Y2Ga3ScN6 in #5
functional: r2SCAN meta-GGA
electron band mass: 0.47 mₑ

La2GeI2 in #164, isolated sheet, 1-layer slab
functional: r2SCAN+D3(BJ)
electron band mass: 0.31 mₑ